an O vacancy near the interface of amorphous HfO2 on amorphous SiO2, 2.0 Å into the amorphous HfO2 from interface 1, total charge 0, reaction: among the atoms of the O vacancy + H2, a step that breaks Hf-H, Hf-O, Hf-H, Hf-O, Hf-O and Hf-H and forms Hf-O, Hf-H, Hf-O, Hf-O, Hf-O, Hf-O, Hf-H, Hf-H and O-Si; HISS (remark: one path at one site in one model; may include a change elsewhere in the stack; not checked against measurements); energy of the final state relative to the neutral site alone and H2 in the gas -0.92 eV
a regular Si-O bond near the interface of amorphous ZrO2 on amorphous SiO2, 1.4 Å into the amorphous SiO2 from interface 1, total charge 0, reaction: Si-O + H2 → Si-H + H-O; r²SCAN (remark: one path at one site in one model; the products have a lower arrangement; not checked against measurements); energy of the final state relative to the neutral site alone and H2 in the gas 2.96 eV
near-interface oxygen vacancy in a-HfO<sub>2</sub>/a-InGaZn<sub>4</sub>O<sub>7</sub>, 1.8 Å into the amorphous InGaZn4O7 from interface 1, total charge 0, reaction: the O vacancy + H2 → 2 H on its cations; RPBE (remark: one path at one site in one model; not checked against measurements); energy of the final state relative to the neutral site alone and H2 in the gas 1.40 eV
near-interface oxygen vacancy in a-Al<sub>2</sub>O<sub>3</sub>/a-InGaZn<sub>4</sub>O<sub>7</sub>, 5.1 Å into the amorphous Al2O3 from interface 2, total charge 0, reaction: the O vacancy + H2 → 2 H on its cations; RPBE (remark: one path at one site in one model; not checked against measurements); energy of the final state relative to the neutral site alone and H2 in the gas -0.32 eV
O vacancy near the o-Hf<sub>0.5</sub>Zr<sub>0.5</sub>O<sub>2</sub>(100)/a-SiO<sub>2</sub> interface, 0.7 Å into the orthorhombic Hf0.5Zr0.5O2 from interface 1, total charge 0, reaction: the O vacancy + H2 → 2 H on its cations; RPBE (remark: one path at one site in one model; the H2 is bound to the site; not checked against measurements); energy of the final state relative to the neutral site alone and H2 in the gas -0.84 eV
regular Si-O bond near the a-SiO<sub>2</sub>/a-InGaZnO<sub>4</sub> interface, 0.1 Å into the amorphous InGaZnO4 from interface 2, total charge 0, reaction: Si-O + H2 → Si-H + H-O; r2SCAN+rVV10 (remark: one path at one site in one model; an end point may not be fully relaxed; the path dips below its end; the products have a lower arrangement; not checked against measurements); energy of the final state relative to the neutral site alone and H2 in the gas 1.42 eV
a regular Al-O bond near the interface of amorphous Al2O3 on amorphous InGa3Zn2O8, 1.9 Å into the amorphous Al2O3 from interface 1, total charge 0, reaction: Al-O + H2 → Al-H + H-O; RPBE (remark: one path at one site in one model; the bonds that change differ from those named; the end is hardly a minimum; not checked against measurements); energy of the final state relative to the neutral site alone and H2 in the gas 2.97 eV
near-interface oxygen vacancy in a-HfO<sub>2</sub>/a-InGa<sub>3</sub>Zn<sub>2</sub>O<sub>8</sub>, 5.5 Å into the amorphous HfO2 from interface 2, total charge 0, reaction: the O vacancy + H2 → 2 H on its cations; r2SCAN+rVV10 (remark: one path at one site in one model; the H2 is bound to the site; may include a change elsewhere in the stack; not checked against measurements); energy of the final state relative to the neutral site alone and H2 in the gas -1.48 eV
a regular In-O bond near the interface of amorphous Al2O3 on amorphous In3GaZn2O8, 3.3 Å into the amorphous In3GaZn2O8 from interface 2, total charge 0, reaction: In-O + H2 → In-H + H-O; r2SCAN+rVV10 (remark: one path at one site in one model; the bonds that change differ from those named; an end point may not be fully relaxed; the path dips below its end; not checked against measurements); energy of the final state relative to the neutral site alone and H2 in the gas 0.43 eV
near-interface oxygen vacancy in a-HfO<sub>2</sub>/a-In<sub>2</sub>O<sub>3</sub>, 5.4 Å into the amorphous HfO2 from interface 1, total charge 0, reaction: the O vacancy + H2 → 2 H on its cations; r2SCAN+rVV10 (remark: one path at one site in one model; may include a change elsewhere in the stack; not checked against measurements); energy of the final state relative to the neutral site alone and H2 in the gas -1.34 eV
oxygen vacancy close to the interface between amorphous Al<sub>2</sub>O<sub>3</sub> and (-201) β-Ga<sub>2</sub>O<sub>3</sub>, 3.3 Å into the β-Ga2O3 from interface 1, total charge 0, reaction: the O vacancy + H2 → 2 H on its cations; RPBE (remark: one path at one site in one model; not checked against measurements); energy of the final state relative to the neutral site alone and H2 in the gas 1.39 eV
V_O near the interface of Al<sub>2</sub>O<sub>3</sub> with cation-terminated In<sub>0.5</sub>Ga<sub>0.5</sub>As(001), 0.1 Å into the In0.5Ga0.5As from interface 1, the upper cation-terminated (001) face of In0.5Ga0.5As against Al2O3, total charge 0, reaction: the O vacancy + H2 → 2 H on its cations; r²SCAN (remark: one path at one site in one model; an end point may not be fully relaxed; the path dips below its end; not checked against measurements); energy of the final state relative to the neutral site alone and H2 in the gas 1.17 eV